Calculated properties

formula, symmetry, method, average volume per atom [Å^3/atom]
Ra3B2Se6, R-3c, r2SCAN+rVV10, 31.5